crystal; symmetry; system; functional; remark; valence band maximum below the vacuum level [eV]
VRb2F2Br4(100); I4/mmm; d_slab = 11.2 Å; HSE06; doubtful: the step to a band edge, which was taken from another method's bands, may not hold here; 7.0
PtSnO4; -; tin-site germanium (Ge_Sn) in a sheet, with 16.7% germanium; HSE06; -; 8.6
Ag2SiSe3(100); Cmc21; d_slab = 18.0 Å; r2SCAN; -; 5.6
SrGe2I6; -; neutral missing iodine atom (V_I) (next to 1 Ge and 2 Sr) in a sheet, simulation box of 27 atoms; HSE06; doubtful; 5.2
Sn3Se4(110); C2/m; d_slab = 7.6 Å; optB86b-vdW; -; 5.2
MgRb2ClBr3(100); Immm; d_slab = 10.0 Å; HSE06; -; 6.3
CrBaO4(001); Cmcm; d_slab = 7.9 Å; r2SCAN; -; 7.2
SrTeO4(100); Pbcn; d_slab = 8.4 Å; HSE06; -; 7.6
Bi2CaO4(010); Fdd2; d_slab = 6.0 Å; HISS+SOC; -; 6.4
InGa5Te3Se3; Cm; sheet, 2 layers; HSE06+D3; doubtful; 5.6
Hf3TiS8; R-3m; sheet, 1 layer; HSE06+D3; -; 6.8
HgCdS2(100); P-4m2; d_slab = 14.5 Å; LDA; -; 5.8